{"compound": "InMo3Se3", "space_group": "P63/m", "method": "r2SCAN meta-GGA", "modulus of rigidity [GPa]": 20, "Young modulus [GPa]": 52}
{"compound": "AlSn7O16", "space_group": "Immm, orthorhombic", "system": "(010) surface", "method": "r2SCAN meta-GGA", "work function Φ [eV]": 7.6}
{"compound": "Ho2GaTe", "space_group": "Cmcm, orthorhombic", "system": "neutral Vac_{Ga} defect, Ga-rich", "method": "r2SCAN+rVV10", "ΔEf [eV]": 3.0}
{"compound": "Ir3Al5", "space_group": "C2/c, monoclinic", "method": "r2SCAN meta-GGA", "net magnetic moment μ [μ_B/atom]": 0.0}